Computed values

Crystal; System; Method; Remark; Zn 2p BE shift vs. mean Zn BE of the defect-free film [eV]
non-crystalline InGaZnO4; "Zn atom (with a share of the trapped electrons; neighbours O at 1.94 and 2.13 Å; H at 1.86 Å; nearest metal Ga at 2.46 Å; 1.75 Å from the defect) at an O vacancy holding one H (charge -1; as H on metal; the missing O was bonded to 1 In, 2 Ga and 1 Zn; nearest metals Zn at 1.8 Å, Ga at 2.2 Å, Ga at 2.4 Å, In at 2.5 Å and Ga at 2.9 Å)"; HSE06 ΔSCF on r2SCAN geometries; "not checked against measurements; a learned potential made the glass; it may ionize in a larger cell; metals trap two of the electrons, and in HSE06 such forms are almost never as stable as charge +1; includes a lasting rearrangement of the glass; without the cell's charged background, about 0.2 eV higher per unit of positive charge"; 0.47